DFT results

With DFT-HSE06, we obtain for Rb2SnClBr5 [I4mm] a calculated density of 3.806 g/cm³, a mean nearest-neighbour (NN) spacing of 2.842 Å, a lattice parameter a of 7.667 Å, a unit-cell parameter c of 10.76 Å and an average distance from the Sn site to its 6 nearest neighbors of 2.584 Å.
Calculations on Tl₂Ag₂SeS [Ima2, No. 46] with DFT-r2SCAN yield a calculated density of 8.173 g/cm³, a mean nearest-neighbour (NN) spacing of 2.863 Å, a lattice parameter a of 8.527 Å, a b lattice parameter of 8.523 Å and a unit-cell parameter c of 16.45 Å.
With DFT-PBEsol, we obtain for Hf₂Pt₆C [Fm-3m, No. 225] a calculated density of 18.67 g/cm³, a mean nearest-neighbour (NN) spacing of 2.274 Å, a lattice parameter a of 8.181 Å and an avg. 1NN shell distance (Pt site) of 2.097 Å.
With DFT-r2SCAN, we obtain for IrPt₂NiAl₄ [Cmmm, No. 65] a calculated density of 11.52 g/cm³, a mean nearest-neighbour (NN) spacing of 2.552 Å, a lattice parameter a of 6.087 Å, a b lattice parameter of 12.12 Å, a unit-cell parameter c of 2.927 Å and an average distance from the Ir site to its 14 nearest neighbors of 2.761 Å.